DFT results

- Ge4Se9 (Pca21), scheme: MBD-FI, parts: layers: HSE06+MBD-FI (on r2SCAN+D4's structures) exfoliation energy in HSE06+MBD-FI 9.0 meV/Å²
- GeHf36P17Sn18 (P-3m1): r²SCAN density 10.28 g/cm³, energy above competing phases 59 meV/atom, cohesive energy 5.72 eV/atom, states at Fermi level 0.68 per eV per atom
- Pr2Co2Al intermetallic (Immm): r²SCAN (remark: 4f moments left out) net magnetic moment 0.47 μB per atom
- Cu2GeS2Te2Zn (C2), (100) slab: r²SCAN ionization potential 4.76 eV
- cerium manganese silicide CeMnSi (P4/nmm): r²SCAN net magnetic moment 0.00 μB per atom
- AsCdPSi (I212121): r²SCAN binding energy of a hydrogen-like donor 26.5 meV, orbital radius of a hydrogen-like donor 21.0 Å, static permittivity that screens a point charge 12.9
- As7Cu20NO40 (P1): r2SCAN+U bulk modulus 87 GPa
- Sc3Cu4Si4 (Immm): r2SCAN+rVV10 formation energy -0.66 eV per atom
- cobalt nickel silicide CoNiSi4 (R-3m), (0001) slab: r²SCAN (remark: on the first side of (0001), S nearest to Si, H to Co) barrier to splitting adsorbed H2S in r2SCAN 0.22 eV, barrier to splitting gaseous H2S in r2SCAN 0.06 eV, transition-state energy for splitting H2S in r2SCAN 0.062 eV
- LaPt4Ga6 intermetallic (P-6m2), (20-21) slab: r2SCAN+rVV10 surface energy 1.35 J/m²
- Y13Co2 intermetallic (P-1): r²SCAN bulk modulus 39 GPa
- Cu2SSe3SiZn (Cm), (010) slab: r²SCAN (remark: on (010), C next to Cu and Zn, H to Se) energy of CH4's fragments side by side in r2SCAN 1.04 eV
- Cd3UO6 (P21/c): r²SCAN net magnetic moment 0.00 μB per atom
- TaTc (Pm-3m): r²SCAN elongation of the equilibrium shape 1, flatness of the equilibrium shape 1, share of the equilibrium shape on its main form of face 46.1 %, mean surface energy of the equilibrium shape 3.33 J/m², formation energy of a 5 nm particle -0.170 eV per atom, sphericity of the equilibrium shape 0.97
- SrMg4Sn2 intermetallic (P42/mnm): r²SCAN mean energy of a set of vacancies 1.13 eV
- InO8P2Y (I-4m2): the study of doping limits (r2SCAN, against HSE06's band edges) n-type doping limit below the conduction-band bottom 0.22 eV, p-type doping limit above the valence-band top 1.01 eV